{"compound": "IrRuO₄ (010)", "space_group": "Cmmm, orthorhombic", "system": "9.5 Å thick film", "method": "DFT-LDA", "remark": "doubtful: it includes the strain energy of another functional's geometry", "E_surf [J/m²]": 1.89}
{"compound": "fluorite-type Ga₂Au (110)", "system": "6.6 Å thick film", "method": "PET-OMat-S (machine-learned potential)", "E_surf [J/m²]": 0.62}
{"compound": "Cs₂GeI₆ (111)", "space_group": "Fm-3m, cubic", "system": "19.6 Å thick film", "method": "GGA-PBEsol", "E_surf [J/m²]": 0.07}
{"compound": "AlAgAu (11-20)", "space_group": "R3m, rhombohedral", "system": "7.4 Å thick film", "method": "RPBE", "remark": "doubtful: it includes the strain energy of another functional's geometry", "E_surf [J/m²]": 0.68}
{"compound": "D019 SnNi₃ (0001)", "system": "10.5 Å thick film", "method": "DFT-LDA", "remark": "doubtful: it includes the strain energy of another functional's geometry", "E_surf [J/m²]": 2.05}
{"compound": "IrMn₃ (10-10)", "space_group": "P6₃/mmc, hexagonal", "system": "13.4 Å thick film", "method": "GGA-PBE", "remark": "doubtful", "E_surf [J/m²]": 2.73}
{"compound": "Al₂GaN₂As (100)", "space_group": "I-4m2, tetragonal", "system": "6.8 Å thick film", "method": "PET-OMat-S (machine-learned potential)", "E_surf [J/m²]": 0.82}
{"compound": "Ge₂SiC (11-20)", "space_group": "P3m1, trigonal", "system": "7.0 Å thick film", "method": "GGA-PBEsol", "E_surf [J/m²]": 0.54}
{"compound": "Fe₂BaS₃ (110)", "space_group": "Cmcm, orthorhombic", "system": "20.3 Å thick film", "method": "PET-OMat-S (machine-learned potential)", "E_surf [J/m²]": 0.19}
{"compound": "hexagonal InGaO3", "space_group": "P63/mmc", "system": "(10-10) surface, 8.6 Å film", "method": "GGA-PBE", "remark": "doubtful: it includes the strain energy of another functional's geometry", "E_surf [J/m²]": 0.87}
{"compound": "L10 PdFe (110)", "system": "9.6 Å thick film", "method": "MACE-MPA-0 (machine-learned potential)", "E_surf [J/m²]": 1.73}
{"compound": "AgAlO2", "space_group": "Pna21", "system": "(010) surface, 3.4 Å film", "method": "RPBE", "remark": "doubtful: it includes the strain energy of another functional's geometry", "E_surf [J/m²]": 1.17}